{"compound": "Ga₂ZnIr₄Fe", "space_group": "P4/mmm", "method": "r2SCAN meta-GGA", "net magnetic moment [μB per atom]": 0.55}
{"compound": "ordered Mg₀.₅Zn₀.₅O", "space_group": "P3m1", "system": "periodic 3/3 multilayer", "method": "r2SCAN meta-GGA", "bulk modulus [GPa]": 137}
{"compound": "Cs2MnCdBr6", "space_group": "P-6m2", "system": "2 + 2 superlattice", "method": "DFT (PBEsol)", "remark": "not the ground state", "largest spin moment on one atom [μB]": 4.373, "shear modulus (Hill average) [GPa]": 4.12, "Young's modulus (Hill average) [GPa]": 11.28, "Poisson's ratio (Hill average)": 0.368}
{"compound": "GaAlIr₂Fe₂Ti₂", "space_group": "P4̄m2", "system": "periodic 1/1 multilayer", "method": "r2SCAN meta-GGA", "volume [Å³ per atom]": 13.2}
{"compound": "CaAsH", "space_group": "R3m", "method": "SCAN+rVV10", "volume [Å³ per atom]": 18.9}
{"compound": "Rh₂HfAsP", "space_group": "P3m1", "system": "periodic 1/1 multilayer", "method": "DFT-LDA", "computed band gap [eV]": 0.00}
{"compound": "inverse perovskite InSc₃N", "method": "DFT (PBEsol)", "formation energy [eV per atom]": -1.24}
{"compound": "Fe3AlGe2", "space_group": "P4/mmm", "method": "r2SCAN meta-GGA", "density of states within about 0.4 eV of the Fermi level [states/eV per atom]": 0.671}
{"compound": "BaAu2Al2", "space_group": "P4/nmm", "method": "r2SCAN meta-GGA", "density [g/cm³]": 8.573, "mean distance to the nearest neighbour [Å]": 2.822, "lattice constant a [Å]": 4.617, "lattice constant c [Å]": 10.63, "mean distance from Al to its 4 nearest neighbours [Å]": 2.649}
{"compound": "NiAs-type AlAs", "space_group": "P63/mmc", "method": "HSE06 hybrid DFT", "formation energy [eV per atom]": -0.33, "observed": "AlAs (F-43m): formation enthalpy = -27.8 kcal/mol (298 K)"}
{"compound": "Li₂GeSe₃", "space_group": "Cc", "method": "DFT (PBEsol)", "remark": "doubtful", "mean electron effective mass [electron masses]": 0.35}
{"compound": "FeCo2Si", "space_group": "Fm-3m", "method": "DFT (PBEsol)", "net magnetic moment [μB per atom]": 1.30, "observed": "saturation moment per atom = 1.5 μB (L2_1 Heusler)"}